Computed values

Calculations on tetragonal Rh₄Fe in #87 with HSE06 (remark: not the ground state) yield a formation energy of -0.17 eV/atom.

Calculations on tetragonal Y₂AuIn in #123 with BLYP (remark: doubtful: it includes the strain energy of another functional's geometry) yield a formation energy of -0.68 eV/atom.

Calculations on Ga2AlP2As in P-3m1 with PBEsol yield a formation energy of -0.15 eV/atom.

With HSE06, we obtain for trigonal TiVInC in #164 a theoretical band gap of 0.00 eV.

With r2SCAN, we obtain for trigonal In₃GaAl₂N₆ in #156 (-1.2% isotropic strain within the (0001) plane) a volume of 12.9 Å³/atom.

Calculations on IrRh3 in Cmmm with LDA yield a density of states within about 0.2 eV of the Fermi level of 1.182 states/eV per atom and a mean Fermi velocity of 5.387 10⁵ m/s.

Calculations on trigonal TaWS₃Te in #156 with HSE06+D3(BJ) yield a formation energy of -0.90 eV/atom.

Calculations on tetragonal CsRbHfCl₄Br₂ in #119 with PBEsol yield an electron effective mass of 1.54 m_e.

Calculations on Cd2Al2Se3Te2 in P-3m1 with HSE06+D3 (remark: without LO-TO splitting) yield a highest zone-center phonon of 464 cm-1.

Calculations on orthorhombic Lu₃ScS₃O₄ in #38 with r2SCAN yield a lattice constant a of 8.010 Å, a lattice constant b of 3.636 Å, a lattice constant c of 11.65 Å, a density of 7.142 g/cm³ and a mean distance to the nearest neighbour of 2.199 Å.

Calculations on Ti2V2Ru in R-3m with r2SCAN+rVV10 yield a density of states within about 0.2 eV of the Fermi level of 1.116 states/eV per atom.

With HSE06, we obtain for monoclinic Ba₅RaAs₃I₃ in #8 a volume of 42.9 Å³/atom.

Calculations on tetragonal LaAuGa₆ in #123 with r2SCAN yield a volume of 19.7 Å³/atom.

Calculations on tetragonal BaCoNiAs₂ in #119 (lattice parameters set to BaCoNiP₂ values) with LDA yield a theoretical band gap of 0.00 eV.

With r2SCAN-L, we obtain for trigonal Hf₂CoCuGe₂ in #156 a volume of 15.7 Å³/atom.

With PBEsol, we obtain for rhombohedral Ba₃GeS₄O in #160 a static dielectric constant of 12.0.